Calculated properties

| formula | method | remark | result |
|---|---|---|---|
| W_Mo–V_Te complex in free-standing monolayer 2H-MoTe2 | rev-vdW-DF2 | - | thermodynamically stable charge state with the Fermi level at mid-gap 0.00 e |
| silicon ad-atom on a free-standing single sheet of hexagonal BN | r²SCAN+rVV10 | - | thermodynamically stable charge state with the Fermi level at mid-gap 0.00 e |
| OH_S in free-standing monolayer 1T-SnS2 | r²SCAN+rVV10 | - | thermodynamically stable charge state with the Fermi level at mid-gap 1 e |
| interstitial W atom inside a free-standing 2H-WSe2 monolayer at +2% biaxial strain | HSE06 | a charge is only barely stable | thermodynamically stable charge state with the Fermi level at mid-gap 0.00 e; maximum stable defect charge q_max 1 e; most negative thermodynamically stable charge -1 e |
| adatom of Ge on free-standing puckered monolayer GeSe | rev-vdW-DF2 | - | thermodynamically stable charge state with the Fermi level at mid-gap 0.00 e |
| W_S defect in a free-standing 2H-MoS2 monolayer | rev-vdW-DF2 | - | thermodynamically stable charge state with the Fermi level at mid-gap 0.00 e |
| interstitial In atom located within the sheet of suspended monolayer InSe | rev-vdW-DF2 | - | thermodynamically stable charge state with the Fermi level at mid-gap 1 e |
| Sb on Se's site in free-standing monolayer 2H-MoSe2 | HSE06 | - | thermodynamically stable charge state with the Fermi level at mid-gap -1 e; maximum stable defect charge q_max 0.00 e; most negative thermodynamically stable charge -1 e |
| Cl adsorbed on free-standing single-layer 2H-WS2 | dielectric-dependent range-separated hybrid r²SCAN | - | thermodynamically stable charge state with the Fermi level at mid-gap 0.00 e; maximum stable defect charge q_max 1 e; most negative thermodynamically stable charge -1 e |
| substitutional F on the S site in freestanding 1T-PtS2 monolayer | r²SCAN+rVV10 | - | thermodynamically stable charge state with the Fermi level at mid-gap 0.00 e |
| Cl atom adsorbed on the surface of a freestanding 1T-SnSe2 monolayer | rev-vdW-DF2 | - | thermodynamically stable charge state with the Fermi level at mid-gap 1 e |
| I on S's site in free-standing monolayer 1T-HfS2 | HSE06 | - | thermodynamically stable charge state with the Fermi level at mid-gap 1 e; maximum stable defect charge q_max 1 e; most negative thermodynamically stable charge 0.00 e |